First-principles data

r²SCAN predicts that LiBaAuSbAs in P4/nmm has a mean atomic volume of 24.6 A^3/atom. r2SCAN+rVV10 gives BaSrTi2O6 in P63/mmc an E_form of -3.42 eV/atom. r2SCAN+rVV10 gives LiCaGe₂ in Pnma an E_form of -0.59 eV/atom. PBE, from the optical spectrum gives ZrCl₃ in P6₃/mcm (wavelength: 633, thickness: 10) a conduction-electron plasma energy of 2.35 eV. r²SCAN predicts that Na₂Be(N₃)N in Aea2 has a mean atomic volume of 11.9 A^3/atom. r²SCAN predicts that Os₂O₅Cl₂ in I4/mmm has a density of 5.80 g/cm3, a formation energy with respect to competing phases of 24 meV atom⁻¹, a cohesive energy of 4.59 eV/atom and a DOS(EF) of 0.60 per eV per atom. r²SCAN gives CsBrCl₄ in P1̄ an E_form of -0.88 eV/atom. HSE06 predicts that SnClF in Pnma has a theoretical min. direct gap of 4.22 eV. r2SCAN+rVV10 predicts that Na₂GeAs₂ in Ibam has a theoretical Kane energy EP of the lowest direct interband transition of 0.00 eV and a theoretical energy of the absorption threshold above the fundamental gap of 0.69 eV. HSE06 predicts that In₂SeS in R3m has a theoretical energy band gap of 1.37 eV. r²SCAN gives CaCoN in P42/mmc a maximum magnetic moment on an individual atom of 1.40 Bohr magnetons, a μ_0M_s of 0.00 T and a min(E_non-FM) − EFM of -240.9 meV per magnetic atom. r2SCAN+rVV10 predicts that InTeCl in Pnnm has an average electron effective mass of 0.27 m0. r2SCAN+rVV10 gives AcCrS₃ in Imma a density of 5.95 g/cm3, a formation energy with respect to competing phases of 56 meV atom⁻¹ and a cohesive energy of 5.15 eV/atom. PBEsol with the coupling to phonons predicts that CaRhH2 in P4/mmm has an electronic specific heat coefficient γ of 2.66 mJ/(mol K²). r²SCAN predicts that RhAl5 in I4/mcm has a magnetic moment of 0.00 μ_B/atom. HSE06 gives CuPaCl₆ in R3̄ a theoretical energy band gap of 2.41 eV. DD-r2SCANH with spin-orbit coupling gives LiLuMgN₂ in P3m1 a theoretical energy band gap of 2.94 eV. r2SCAN+rVV10 predicts that RbCl₅ in Fmm2 has a density of 2.34 g/cm3, a formation energy with respect to competing phases of 41 meV atom⁻¹ and a cohesive energy of 2.13 eV/atom. r²SCAN gives LiNbB4 in P6/mmm a bulk resistivity at room temperature of 9.7 μΩ·cm. HSE06 gives Li₃Zn₃Sb₂As in Imm2 a mean atomic volume of 20.1 A^3/atom. r²SCAN gives Ga₅Al₆ in I4/mmm an E_form of 0.07 eV/atom. r²SCAN predicts that KZn₂F₅ in Cmmm has a theoretical energy band gap of 4.20 eV. r2SCAN+rVV10 gives SrIrH7 in P21212 a theoretical energy band gap of 3.52 eV. GW (G0W0@HSE06) predicts that K₂NiCl₆ in Fm3̄m (start: HSE06) has a theoretical energy band gap of 2.97 eV. r²SCAN predicts that K₃MgIrH₆ in R3̄m has a theoretical energy band gap of 0.00 eV. PBEsol, Reuss's bound at 300 K gives Pa₅SnSb₃ in P6₃/mcm a BR (300 K, PBEsol) of 105.3 GPa. r²SCAN predicts that NaGaOSe in P6̄2m has a theoretical min. direct gap of 3.00 eV. r²SCAN predicts that LuAuTe₂ in P4̄2₁m has an E_form of -0.93 eV/atom. r2SCAN+rVV10 gives Li₂BaSrN₂ in P3̄m1 a frequency of the lowest Γ-point optical mode of -112 cm⁻¹ and a highest zone-centre vibrational frequency including the LO shift of 505 cm⁻¹. r²SCAN gives chalcopyrite ZnSiP₂ a hole effective mass in the heaviest direction of 0.49 m0, a vertical energy spacing from the valence band edge to the next band below of 0.13 eV, a smallest splitting between the lowest and next conduction bands near the conduction band minimum of 0.24 eV, a closest approach in energy of the top valence band to the next lower band around the VBM of 0.06 eV, a splitting between the spin-up and spin-down conduction band minima of 0.00 eV and an energy separation between the VBM and the opposite-spin valence band edge of 0.00 eV. In experiments on it, the hole mass is 0.4 m_e (300 K, Hall effect). a constant relaxation time in r2SCAN with spin-orbit coupling predicts that Ag₂YBiS₄ in R3̄m (temperature: 300, doping: 20) has an n-type Seebeck coefficient S (CRTA, n = 10²⁰ cm⁻³, T = 300 K) of -48 μV K⁻¹ and a thermopower at 300 K for hole doping of 10²⁰ cm⁻³ within the constant scattering time approximation of 296 μV K⁻¹. r2SCAN+D4 predicts that TiPO₃N in Ama2 has a mean atomic volume of 10.7 A^3/atom.